Simulation summary

Formula & Space group & Case & Functional & Remark & Result \\
\hline
NiPd (11$\bar{2}$0) surface & R$\bar{3}$m & 5.4 Å thick & PBE & - & N(E) within ~0.2 eV of E$_F$ 1.746 states/eV per atom; spin polarisation in the vicinity of the Fermi level -83.87 %; maximum spin magnetic moment on a single atom 0.937 Bohr magnetons \\
Pt4Te5S3 & - & sheet & SevenNet-l3i5 (machine-learned potential) & - & formation energy from the elements -0.36 eV atom⁻¹ \\
w-boron nitride & P6$_3$mc & carbon at the nitrogen position, 1/24 substitution & SCAN & doubtful & cell spin magnetic moment 0.333 Bohr magnetons; maximum spin magnetic moment on a single atom 0.057 Bohr magnetons \\
Co4HfZrSiGe3 & Amm2 & - & WC & - & N(E) within ~0.4 eV of E$_F$ 0.686 states/eV per atom; formation energy referenced to the Cmmm phases of Co$_4$HfZrSi$_4$ and Co$_4$HfZrGe$_4$ -0.345 meV/atom \\
zincospiroffite (Zn$_2$Te$_3$O$_8$) & - & (001) facet, 5.8 Å thick & PBE & doubtful: it includes the strain energy of another functional's geometry & surface energy 0.34 J/m2 \\
Mo3S4Se2 & - & neutral S-on-Se antisite (site 2 of 2) in a sheet, 27-atom cell & LDA & doubtful & valence band maximum below the vacuum level 5.78 eV \\
Ca$_4$PSbO (100) surface & I4mm & 6.8 Å thick & PBEsol & - & theoretical band-gap energy 0.00 eV \\
Ti2MnOs & Fm-3m & - & PBE & doubtful & spin polarisation in the vicinity of the Fermi level -39.92 %; maximum spin magnetic moment on a single atom 0.832 Bohr magnetons \\
BaSrO2 & P4/mmm & - & PBE & - & unit cell dimension a 3.844 angstrom; c-axis lattice parameter 5.429 angstrom \\
HfPtSi$_2$ & Pmc2$_1$ & neutral silicon-on-platinum antisite defect, pure-element reservoirs, 32-atom supercell & PET-OMAD-S (machine-learned potential) & - & ΔE$_f$ 2.01 eV \\
PdNi$_3$ (100) surface & Pmmn & 4.1 Å thick & LDA & - & N(E) within ~0.2 eV of E$_F$ 1.935 states/eV per atom; spin polarisation in the vicinity of the Fermi level -79.84 %; maximum spin magnetic moment on a single atom 0.728 Bohr magnetons \\
AlBN$_2$ (11$\bar{2}$0) surface & P3m1 & 8.6 Å thick & rVV10 & - & valence band maximum below the vacuum level 5.33 eV \\
MoGeSi & I4mm & neutral Mo vacancy, 27-atom cell & PBE & - & average outward relaxation of the first-neighbor shell around the defect -0.017 angstrom; greatest distance moved by any host atom 0.111 angstrom \\
elemental ruthenium (Ru) & - & (001) slab, approx. thickness 10 Å, Cu instead of the outermost Ru & PBE & - & mean nearest-neighbour distance 2.627 angstrom; thickness d from the bottommost to the topmost atom 7.342 angstrom; shortest interatomic distance between a substituted site and the remainder of the film 2.616 angstrom \\
Bi8TeSe3 & P3m1 & Sn substituting for Bi (site 6 of 8), 1 in 32 & PET-OMat-S (machine-learned potential) & doubtful: it includes the strain energy of another functional's geometry & substitutional energy 0.49 eV \\
HfTh$_3$Pd$_{12}$ & P$\bar{3}$m1 & - & MACE-MPA-0 (machine-learned potential) & - & v$_t$ (polycrystal) 2.209 km/s; Debye temperature (elastic) 281.0 K \\
Zr$_2$PtNiSn$_2$ & R3m & - & MACE-MPA-0 (machine-learned potential) & - & Voigt–Reuss–Hill shear modulus 58.97 GPa; VRH Young's modulus 154.3 GPa; elastic stiffness coefficient c$_{11}$ 214.5 GPa; elastic stiffness coefficient c$_{12}$ 99.43 GPa; elastic stiffness coefficient c$_{13}$ 90.40 GPa; elastic stiffness coefficient c$_{33}$ 218.8 GPa \\
ordered Mg$_{0.5}$Hg$_{0.5}$Se$_{0.5}$Te$_{0.5}$ & R3m & - & PBEsol & - & formation energy from the elements -0.60 eV atom⁻¹ \\
ordered HfSn$_{0.5}$Si$_{0.25}$Ge$_{0.25}$O$_4$ & P$\bar{4}$m2 & - & PBEsol & - & volume per atom 12.0 Å^3/atom \\
carborundum (SiC) & P3m1 & antimony at the silicon position (site 2 of 5), 1/20 substitution & r2SCAN & doubtful: it includes the strain energy of another functional's geometry & substitutional energy 5.03 eV \\
Ni$_8$Ag$_2$Cu$_2$SnSb$_3$ & I4/mmm & - & PET-OMat-S (machine-learned potential) & - & volume per atom 14.1 Å^3/atom \\
KBi2 & I41/amd & under +3.6% of biaxial strain in the (001) plane & PBEsol & - & N(E) within ~0.4 eV of E$_F$ 0.474 states/eV per atom \\
SrCaH4 & Pmn21 & (100) surface, 3.7 Å film & optB88-vdW & - & conduction band minimum below the vacuum level 1.60 eV \\
ordered Ta$_{0.5}$Nb$_{0.5}$Ru & P4/mmm & - & PET-MAD-S 1.6 (machine-learned potential) & - & softest optical mode frequency at q = 0 (negative if unstable) 90.00 cm^-1 \\